Formula; Symmetry; Case; Functional; a-axis length [Å]; Unit-cell parameter c [Å]; Crystallographic density Dx [g/cm³]; Average nearest-neighbor distance ⟨dNN⟩ [Å]; Shortest center-to-vertex distance in the S coordination polyhedron [Å]; d_max from S to its first coordination shell [Å]
PtSnTe3S; P3m1; +1% uniaxial strain along [11-20]; r²SCAN+D3(BJ); 3.997; 11.29; 7.689; 2.725; 2.702; 2.708